{"compound": "BaGa₂Po₄", "space_group": "I422, tetragonal", "method": "r2SCAN", "mass per unit volume [g/cm3]": 6.889, "avg. NN distance rNN [Å]": 2.882, "lattice parameter a [Å]": 8.797, "c-axis lattice parameter [Å]": 6.932, "average nearest-neighbor distance around Ga (CN = 4) [Å]": 2.747}
{"compound": "Ta₄Si₂CN", "space_group": "P3̄m1, trigonal", "method": "r2SCAN", "mass per unit volume [g/cm3]": 12.29, "avg. NN distance rNN [Å]": 2.304, "lattice parameter a [Å]": 3.230, "c-axis lattice parameter [Å]": 12.06, "average distance from the Si site to its 12 nearest neighbors [Å]": 2.927}
{"compound": "Ga4NSbPAs", "space_group": "I-4", "method": "r2SCAN", "mass per unit volume [g/cm3]": 5.418, "avg. NN distance rNN [Å]": 2.190, "lattice parameter a [Å]": 5.460, "c-axis lattice parameter [Å]": 10.70, "average nearest-neighbor distance around P (CN = 4) [Å]": 2.359, "average nearest-neighbor distance around Sb (CN = 4) [Å]": 2.566}
{"compound": "inverse Heusler Fe2CoSi", "space_group": "F-43m", "system": "-0.75% biaxial strain in the (001) plane", "method": "r2SCAN", "mass per unit volume [g/cm3]": 7.696, "avg. NN distance rNN [Å]": 2.406, "shortest Fe nearest-neighbour distance [Å]": 2.406, "longest Fe bond length in the first coordination shell [Å]": 2.406, "lattice strain Δd/d0 of the (001) planes [%]": 0.987}
{"compound": "hafnium niobium titanium nitride Hf₂NbTiN₄", "space_group": "Pmm2, orthorhombic", "method": "r2SCAN", "mass per unit volume [g/cm3]": 10.51, "avg. NN distance rNN [Å]": 2.184, "lattice parameter a [Å]": 3.138, "lattice constant b [Å]": 4.430, "c-axis lattice parameter [Å]": 6.294, "average distance from the Nb site to its 6 nearest neighbors [Å]": 2.237}
{"compound": "TiW₃S₅Te₃", "space_group": "P3m1, trigonal", "method": "r2SCAN+D3(BJ)", "mass per unit volume [g/cm3]": 7.632, "avg. NN distance rNN [Å]": 2.494, "lattice parameter a [Å]": 3.325, "c-axis lattice parameter [Å]": 25.96, "average distance from the W site to its 6 nearest neighbors [Å]": 2.523}
{"compound": "platinum iridium silicide Pt₅IrSi₃", "space_group": "Amm2, orthorhombic", "method": "r2SCAN", "mass per unit volume [g/cm3]": 15.85, "avg. NN distance rNN [Å]": 2.387, "lattice parameter a [Å]": 3.674, "lattice constant b [Å]": 11.41, "c-axis lattice parameter [Å]": 6.259, "average distance from the Ir site to its 12 nearest neighbors [Å]": 2.727}
{"compound": "ordered Si₀.₄Ge₀.₆", "space_group": "R3m, rhombohedral", "method": "r2SCAN", "mass per unit volume [g/cm3]": 4.211, "avg. NN distance rNN [Å]": 2.398, "lattice parameter a [Å]": 3.941, "c-axis lattice parameter [Å]": 48.22, "average distance from the Si site to its 4 nearest neighbors [Å]": 2.401}